zinc-blende ZnTe by DFT-PBE => computed band gap Eg 1.07 eV; vs experiment: band gap 2.26 eV (bulk)
Ga3AlP3Sb (space group Pmm2) by DFT-PBEsol (remark: doubtful) => effective mass of electrons 0.17 m₀